Computed values

Ti2NbTaSi4 in #47, +1.6% biaxial strain in the (010) plane; GGA-PBE; average volume per atom 16 Å³ per atom
Mg2TlCd in #216; r²SCAN; heat of formation 0.1 eV atom⁻¹
MgHgS2 in #160, -2.4% uniaxial strain along [11-20], other dimensions held; HSE06@PBE; calculated Eg 1.8 eV
Zr2WSiO8 in #160, +1.5% uniaxial strain along [0001]; r²SCAN; total energy per atom referenced to zero strain 1.183 meV/atom; stress along the uniaxial loading direction (positive for tension) 1.062 GPa
KAlHf2O6 in P4/mmm; r²SCAN; average volume per atom 13 Å³ per atom
CdZn2S3 in P3m1, on the lattice of MgZn2S3; HSE06@PBE; calculated direct gap Eg,dir 2.688 eV
Mg2HgIn2Pb in #6, -2% biaxial strain in the (010) plane; GGA-PBE; N(E) within ~0.4 eV of EF 0.396 states/eV per atom
YAlGa2N4 in #8; HSEsol; calculated Eg 2.6 eV
WMoO6 in #99, at 3 GPa; LDA; lowest zone-centre optic mode frequency (negative when imaginary) -781.2 cm^-1
alpha-Sn2P2O7 in #14, -1.5% biaxial strain in the (001) plane; HSE06@PBE; calculated direct gap Eg,dir 4.244 eV
wurtzite AlSb, -3% biaxial strain in the (0001) plane; HSE06@PBE; calculated direct gap Eg,dir 2.058 eV [measured: unstrained AlSb (F-43m): smallest direct gap = 2.15 eV]
Co2AlBi in #4, +0.5% uniaxial strain along [010]; GGA-PBE; lattice constant a 4.892 Å; lattice parameter b 4.989 Å; lattice parameter c 4.979 Å; theoretical density 9.671 g cm⁻³; mean nearest-neighbour distance 2.484 Å; minimum first-shell distance around Al 2.405 Å
InBNAs in #160; SCAN; calculated Eg 0.0 eV
NiCuAl in #156, +1.2% biaxial strain in the (10-10) plane; GGA-PBEsol; average volume per atom 12 Å³ per atom
AuAlTe2 in #156; SevenNet-0 (machine-learned potential); heat of formation -0.3 eV atom⁻¹
PdCuNiSn in F-43m; GGA-PBE; average volume per atom 15 Å³ per atom